Simulation summary

RPBE//rev-vdW-DF2 run on surface reaction H2(ad) → 2 H(ad) on Ru(0001) with coadsorbed CH2CHCHCH2 (2.0 nm⁻²), simulation cell of 1.02 nm² in the surface plane (remark: an adsorbed state may be short-lived) finished: barrier height from the adsorbed reactant to the transition state = 0.00 eV
r²SCAN on r²SCAN+rVV10 geometries run on bare a-InGaZnO4 surface, surface In atom (bonded to 4 O, and to F of the adsorbate; 1.2 Å below the adsorbate-free surface's top heavy atom) beside intact adsorbed SiF4, θ = 0.86 nm⁻² (remark: one small patch, and a learned potential made the glass) finished: Bader charge on In in the ground state = 1.89 e, QTAIM charge of In in the presence of the core hole, including the hole's charge = 2.34 e
r²SCAN-D4//ωB97X-D3(BJ) run on the gas-phase dissociative ionization e⁻ + (CF3)2C=CH2 → (CF3)2CCH + H⁺ + 2 e⁻, parent molecule: hexafluoroisobutene finished: thermochemical threshold at 0 K = 18.24 eV
r²SCAN+rVV10 run on HfF4(100) slab, reaction Hf(CH3)* + F* + Al(CH3)3(g) → Hf(CH3)2* + AlF(CH3)2(g) at a top Hf atom (originally bonded to 6 F), lateral cell area of 1.52 nm² (remark: not checked against measurements) finished: reaction energy of the ligand's uptake = 0.46 eV
LAK on r²SCAN geometries run on amorphous InGaZnO_x (In/Ga/Zn molar ratio 5/1/6), O atom (neighbours Ga at 1.82 Å (which has 3 O), Zn at 1.94 Å (4 O), Zn at 1.96 Å (4 O); 3.13 Å from the defect) at an O vacancy holding one H (charge 0; as H on metal; the missing O was bonded to 3 In and 1 Ga; nearest metals In at 2.2 Å, Ga at 2.5 Å, In at 2.7 Å, In at 2.9 Å and Zn at 3.4 Å) (remark: not checked against measurements; a learned potential made the glass; it may ionize in a larger cell; this form is never the stable one in HSE06) finished: Fermi contact coupling A_iso of ¹⁷O = -69.3 MHz, principal ¹⁷O hyperfine coupling constant of smallest magnitude = -56.1 MHz, ¹⁷O hyperfine principal value (intermediate in magnitude) = -56.8 MHz, principal ¹⁷O HFCC (largest in magnitude) = -95.0 MHz
harmonic transition-state theory on rev-vdW-DF2 run on reaction RhCl(CO)2* + Si* → Rh(CO)2* + SiCl* on the Rh(111) surface (remark: this method missed its lab check on barriers) finished: log10 of the site-normalized forward rate constant in s⁻¹ at unit coverages, 200 °C = 8.2, log10 of the site-normalized forward rate constant in s⁻¹ at unit coverages, 300 °C = 9.0, log10 of the site-normalized forward rate constant in s⁻¹ at unit coverages, 400 °C = 9.5, log₁₀(k_−1/s⁻¹), reverse step, per site with θ = 1 for each reacting adsorbate, T = 300 °C = 6.5
r²SCAN+rVV10 run on C96H54 model of a-C:H at 36 at% H, one Xe atom (remark: not checked against measurements; the glass is a bond-switching model) finished: binding energy at the deepest site in the host (free gas as zero, negative if bound, median across 5 cells) = -0.22 eV, ΔE_sol with ZPE (most stable site, relative to the free gas, < 0 if bound, median of 5 cells) = -0.21 eV
ωB97M-V//r²SCAN+rVV10 run on (3 NH2 + 1 NH3) per 4 top Al atoms on AlN(0001), Hf(NO3)4 adsorbed, lateral cell area: 1.00 nm² (remark: not checked against measurements; the adsorbed molecule has a nearly broken bond; the polar slab has an unscreened field) finished: energy of molecular adsorption, with negative values meaning bound = -1.03 eV
HSE06 on r²SCAN geometries run on amorphous In2O3 (a-In2O3), O atom (bonded to 4 In; 3.21 Å from the defect) at interstitial H (charge -1; as a hydroxyl; nearest metals In at 2.4 Å, In at 2.5 Å, In at 2.6 Å, In at 2.8 Å and In at 3.1 Å) (remark: such values missed their lab check; a learned potential made the glass; the structure isn't a minimum in HSE06; metals trap two of the electrons, and in HSE06 such forms are almost never as stable as charge +1; includes a lasting rearrangement of the glass) finished: NQCC C_Q for ¹⁷O = -1.55 MHz
DD-PBE0 on HSE06 geometries run on ordered Hf0.5Zr0.5O2 (Pc), substitutional Ti on the Hf site (Ti_Hf), polar orthorhombic phase, Hf and Zr in alternate (001) planes, charge -1, spin 1/2, about C1 symmetry, nucleus: O with 2 Zr at 2.12 to 2.24 Å, 1 Ti at 2.14 Å and 1 Hf at 2.21 Å, 2.14 Å from the atom with the most spin finished: isotropic part of the ¹⁷O hyperfine tensor = 2.22 MHz, anisotropic ¹⁷O hyperfine coupling constant b (A∥ = a + 2b) = -1.86 MHz, ¹⁷O quadrupole coupling constant = -0.76 MHz, N↑ − N↓ in the atom's Voronoi cell = 0.016 electrons
rev-vdW-DF2//r²SCAN+rVV10 run on fluorinated wz-ZnO(10-10), 11.9 F nm⁻², ligand transfer F* + Si(CH3)3(NMe2) → NMe2* + SiF(CH3)3, which hands NMe2 to a top Zn atom (originally bonded to 4 F and 1 O), lateral cell area of 1.34 nm² (remark: not checked against measurements; the surface is metastable, as it has a lower form) finished: E_ads before reaction (negative = bound) = -1.45 eV, ΔEr from isolated reactants to desorbed products = -1.05 eV, energy of the separated products relative to the separated reactants, in the most stable surface configuration found = -1.04 eV
r²SCAN with semicore states run on amorphous In-Ga-Zn oxide (In:Ga:Zn = 1:1:4), 48 Zn atoms, defect-free, quenched sample 4 (remark: such values missed their lab check; a learned potential made the glass) finished: average absolute nuclear quadrupole coupling constant C_Q of ⁶⁷Zn across all sites = 22.3 MHz, mean absolute ⁶⁷Zn quadrupolar coupling constant C_Q over the 42 sites coordinated by 4 O atoms = 22.1 MHz, mean absolute ⁶⁷Zn quadrupolar coupling constant C_Q over the 6 sites coordinated by 5 O atoms = 23.7 MHz